DFT results

At the r2SCAN level, a (010) film of Ba2GeSi (about 8 Å thick (on the ordered crystal's own axes), with Pb for the outermost Si) shows a workfunction of 3.23 eV. According to PBE, ordered RhGe₀.₅Si₀.₅ (space group Pmn2₁) has an E_form of -0.65 eV/atom. At the r2SCAN level, a Ge_Ga center in BaCu₂Ga (space group R-3m) (12.5% Ge doping) shows a DOS within ~0.4 eV of E_F of 0.471 states/eV per atom. According to PBEsol, the (11-20) surface of MoRu (space group P-6m2) (5.5 Å film) has a surface energy γ of 3.03 J m-2. According to LDA, the (0001) surface of Ti3AgS3 (space group P63/mmc) (4.5 Å film) has a surface energy γ of 0.91 J m-2. At the PBEsol level, ordered In₀.₅Al₀.₅As₀.₅Sb₀.₅ (11-20) (space group P3m1) (8.6-Å-thick slab) shows an electron affinity of 3.92 eV. At the PBE level, a P_Ge center (site 4 of 4) in SnSi₅Ge₆ (space group Pmm2) (1-in-12 replacement) (remark: doubtful) shows a substitution energy of 0.10 eV. At the PBE level, AgNiSn₂ (10-10) (space group P-3m1) (10.8-Å-thick slab) shows an average nearest-neighbour interatomic distance of 2.629 Å, a separation of the film's two opposite outermost atomic planes of 9.381 Å and a minimum nearest-neighbour distance of 2.563 Å. According to PBE, Al₂BAs₃ (11-20) (space group P3m1) (3.8-Å-thick slab) has an average nearest-neighbour interatomic distance of 2.210 Å, a separation of the film's two opposite outermost atomic planes of 2.666 Å and a minimum nearest-neighbour distance of 1.990 Å. At the PBE+D3(BJ) level, an As_Se center (site 1 of 3) in ordered MgTe₀.₂₅Se₀.₇₅ (space group R3m) (biaxially strained by -3% in the ordered crystal's own (0001) plane, 1 out of 12) (remark: doubtful: the moment doesn't fit the electron count, so bands are partly filled on this k-mesh) shows a total magnetization of the cell of 0.560 μB and a max. atomic spin moment m_s of 0.138 μB. At the PBEsol level, PtSTe (11-20) (space group P3m1) (5.8-Å-thick slab) (remark: doubtful) shows a DOS within ~0.2 eV of E_F of 0.287 states/eV per atom. According to PBE, a neutral Sn-on-Pt antisite in SnPt2Te6 (space group P-3m1) (36-atom cell, from the pure elements) has an energy of formation of 1.04 eV. According to PBEsol, Zr₂TiGeO₈ (space group Cm) has a lattice constant a of 11.65 Å, a cell parameter along the b axis of 3.859 Å, a lattice parameter c of 7.401 Å and a conventional unit-cell parameter β of 110.9 deg. According to PBE, B substituting for Al (site 1 of 4) in TaTiAl8 (space group P2/m) (1 in 32) has a DOS within ~0.4 eV of E_F of 0.531 states/eV per atom. According to EAM (force field), Pt₃Au (space group C2/c) has a volume of 16.2 Å³/atom. According to PBE, an In_Sn center in kesterite CZTS (1-in-4 replacement) has a substitution energy of -0.29 eV.